Simulation summary

Formula & Symmetry & System & Functional & Result & experimental value \\
\hline
AgCrP2S6 & P2/c & - & r2SCAN+rVV10 & density 3.39 g cm⁻³; formation energy with respect to competing phases -30 meV per atom; cohesive energy per atom 3.75 eV/atom & - \\
BaYCuTe3 & Cmcm & - & r2SCAN+rVV10 & density 6.03 g cm⁻³; formation energy with respect to competing phases -34 meV per atom; cohesive energy per atom 4.52 eV/atom & - \\
BeHf$_5$Te$_2$ & I4/mcm & - & r2SCAN+rVV10 & density 12.19 g cm⁻³; formation energy with respect to competing phases 34 meV per atom; cohesive energy per atom 5.74 eV/atom; N(E$_F$) 0.47 per eV per atom & - \\
MoNTa & P4/nmm & - & r2SCAN+rVV10 & density 13.14 g cm⁻³; formation energy with respect to competing phases 12 meV per atom; cohesive energy per atom 7.32 eV/atom; N(E$_F$) 0.23 per eV per atom & - \\
FNO$_2$Si$_2$ & Cc & - & optB86b-vdW & density 2.58 g cm⁻³; formation energy with respect to competing phases 40 meV per atom & - \\
AuCa$_2$Ir & Fm-3m & - & PBE & density 8.94 g cm⁻³; formation energy with respect to competing phases 175 meV per atom; cohesive energy per atom 4.01 eV/atom; N(E$_F$) 0.15 per eV per atom & - \\
Te2Cl & C2/m & - & r2SCAN+rVV10 & density 5.06 g cm⁻³; formation energy with respect to competing phases 40 meV per atom; cohesive energy per atom 2.42 eV/atom & Te2Cl (Pnma): density 5.08 g/cm³ (single crystal, X-ray) \\
Br$_2$Cl$_2$K$_2$Pd & C2 & - & r²SCAN & density 3.17 g cm⁻³; formation energy with respect to competing phases 38 meV per atom; cohesive energy per atom 3.03 eV/atom & - \\
HfFe3B2 & P6/mmm & no spin & r²SCAN & density 10.02 g cm⁻³; cohesive energy per atom 5.68 eV/atom; N(E$_F$) 0.96 per eV per atom & - \\
Cu$_4$Ge$_2$Hf$_3$ & P-62m & - & r²SCAN & density 11.21 g cm⁻³; formation energy with respect to competing phases -28 meV per atom; cohesive energy per atom 5.18 eV/atom; N(E$_F$) 0.32 per eV per atom & - \\
NbNiAl & Cmcm & - & r2SCAN+rVV10 & density 7.09 g cm⁻³; formation energy with respect to competing phases -10 meV per atom; cohesive energy per atom 5.63 eV/atom; N(E$_F$) 0.67 per eV per atom & - \\
CsCuH$_2$ & Immm & - & r²SCAN & density 4.26 g cm⁻³; cohesive energy per atom 2.52 eV/atom & - \\
NaCuNiF6 & P-31c & - & r2SCAN+U & density 3.91 g cm⁻³; formation energy with respect to competing phases -6 meV per atom & - \\
Mo2Ni3P & P63/mmc & - & r²SCAN & density 9.34 g cm⁻³; cohesive energy per atom 5.09 eV/atom; N(E$_F$) 0.49 per eV per atom & density 9.15 g/cm³ (MgZn2 type, X-ray density, X-ray diffraction) \\
Mg2NiRh4PtB2 & P4/mbm & - & r²SCAN & density 9.64 g cm⁻³; formation energy with respect to competing phases 41 meV per atom; cohesive energy per atom 5.28 eV/atom; N(E$_F$) 0.34 per eV per atom & - \\
Co$_3$Na$_2$S$_6$ & P-31m & - & PBE & density 3.54 g cm⁻³; formation energy with respect to competing phases 7 meV per atom; cohesive energy per atom 3.84 eV/atom; N(E$_F$) 0.91 per eV per atom & - \\